Simulation summary

1. Si(111) surface with every top-layer atom capped by a single Cl, recoil ejection of SiCl from the surface, kick 50° from the outward normal at a random open azimuth to the group SiCl as a whole, which has 3 Si-Si bonds to the surface and whose Si lies 2.06 Å below the highest atom, 1.15 nm² cell at 0 K, one trajectory after a recoil of 8.811 eV: r²SCAN molecular dynamics force pulling the SiCl back (at 17.11 fs) 2.31 eV/Å, force pulling the SiCl back (at 34.51 fs) 2.18 eV/Å, force pulling the SiCl back (at 60.19 fs) 0.33 eV/Å, force pulling the SiCl back (at 85.96 fs) -0.13 eV/Å, force pulling the SiCl back (at 114.43 fs) 0.43 eV/Å, force pulling the SiCl back (at 142.21 fs) 0.62 eV/Å